C2O2Rb (C2/m) was studied in HSE06, where its electronic permittivity equals 2.57, its refractive index equals 1.60, its birefringence equals 0.302, its reflectance below the gap equals 0.054 and its electronic polarisability equals 6.71 Å³ per formula unit.